Computed values

DFT (r2SCAN) run on CrCmPoO₆ (space group P-31c, trigonal) finished: local magnetic moment on O = 0.00 μ_B